Calculated properties

Within r²SCAN + spin-orbit coupling, CB electrons in IrAsSe (Pca21, orthorhombic) is found to have a Seebeck coefficient at 900 K (doping 1e+18 per cm³) of -625 μV/K, a Seebeck coefficient at 900 K (doping 1e+19 per cm³) of -430 μV/K, a Seebeck coefficient at 900 K (doping 1e+20 per cm³) of -247 μV/K and a Seebeck coefficient at 900 K (doping 1e+21 per cm³) of -140 μV/K.
SnMgAsP (I212121, orthorhombic) was studied in HSE06 + spin-orbit coupling, where its undoped conductivity over relaxation time (a, 900 K) equals 0.00011 ×10¹⁸ per Ω m s, its undoped conductivity over relaxation time (b, 900 K) equals 0.00011 ×10¹⁸ per Ω m s and its undoped conductivity over relaxation time (c, 900 K) equals 0.00011 ×10¹⁸ per Ω m s.
Within r²SCAN + spin-orbit coupling, CB electrons in CuBiOSe (P4/nmm, tetragonal) (remark: The undoped crystal's own electrons and holes change the coefficient by 10 μV/K or more up to 10¹⁸ per cm³ at 300 K, up to 10¹⁹ at 600 K and up to 10²⁰ at 900 K, and the second set's often at heavier doping and lower temperature too. Those values hang on the gap, and on giving electrons and holes the same relaxation time. r2SCAN usually makes a gap too narrow. HSE06 gives these bands a gap of 0.72 eV) is found to have a highest power factor over relaxation time (300 K) of 8.9 ×10¹⁰ W/(m K² s), a highest power factor over relaxation time (600 K) of 30 ×10¹⁰ W/(m K² s) and a highest power factor over relaxation time (900 K) of 55 ×10¹⁰ W/(m K² s).
Hole carriers in BiYO3 (C2/m, monoclinic) was studied in r²SCAN + spin-orbit coupling, where its highest power factor over relaxation time (300 K) equals 10 ×10¹⁰ W/(m K² s), its highest power factor over relaxation time (600 K) equals 18 ×10¹⁰ W/(m K² s) and its highest power factor over relaxation time (900 K) equals 24 ×10¹⁰ W/(m K² s).
Ir2EuP2 (P3221, trigonal) (at 300 K) was studied in r2SCAN meta-GGA, where its median free path (heat carriers) equals 54 nm, its median speed (heat carriers) equals 2.1 km/s and its median lifetime (heat carriers) equals 27 ps.
Holes in YSeF (P21/m) was studied in r²SCAN + spin-orbit coupling, where its Seebeck coefficient at 600 K (doping 1e+18 per cm³) equals 554 μV/K, its Seebeck coefficient at 600 K (doping 1e+19 per cm³) equals 357 μV/K, its Seebeck coefficient at 600 K (doping 1e+20 per cm³) equals 172 μV/K and its Seebeck coefficient at 600 K (doping 1e+21 per cm³) equals 56 μV/K.
Within r2SCAN meta-GGA, GaIrRuZr (F-43m, cubic) is found to have a mean on site force constant (Zr) of 250 N/m, a mean on site force constant (Ru) of 193 N/m, a mean on site force constant (Ir) of 202 N/m and a mean on site force constant (Ga) of 120 N/m.
CB electrons in AlSiSe3 (P-31m, trigonal) was studied in r²SCAN + spin-orbit coupling, where its Seebeck coefficient at 300 K (doping 1e+18 per cm³) equals -283 μV/K, its Seebeck coefficient at 300 K (doping 1e+19 per cm³) equals -114 μV/K, its Seebeck coefficient at 300 K (doping 1e+20 per cm³) equals -66 μV/K and its Seebeck coefficient at 300 K (doping 1e+21 per cm³) equals -57 μV/K.
Within r²SCAN + spin-orbit coupling, GaCa3N3 (P63/m, hexagonal) (remark: The undoped crystal's own electrons and holes change the coefficient by 10 μV/K or more up to 10¹⁸ per cm³ at 900 K, and the second set's often at heavier doping and lower temperature too. Those values hang on the gap, and on giving electrons and holes the same relaxation time. r2SCAN usually makes a gap too narrow. HSE06 gives these bands a gap of 1.86 eV) is found to have a undoped Seebeck coefficient with scattering by density of states (900 K) of -687 μV/K.
calcite-type ZnCO3 was studied in r2SCAN meta-GGA, where its mean phonon frequency (Zn) equals 166 cm-1, its mean phonon frequency (C) equals 1019 cm-1 and its mean phonon frequency (O) equals 540 cm-1.
Within r²SCAN + spin-orbit coupling, electrons in LaTa3O9 (Pnma) is found to have a Seebeck coefficient at 900 K (doping 1e+18 per cm³) of -755 μV/K, a Seebeck coefficient at 900 K (doping 1e+19 per cm³) of -556 μV/K, a Seebeck coefficient at 900 K (doping 1e+20 per cm³) of -358 μV/K and a Seebeck coefficient at 900 K (doping 1e+21 per cm³) of -158 μV/K.
Within r²SCAN+U, MnLi2SiO4 (Pc, monoclinic) (at 600 K) is found to have a cubic forces at classical thermal displacements percent of harmonic of 24, a four phonon percent of heat carrying phonons scattering of 10 and a tunnelling percent of conductivity of 14.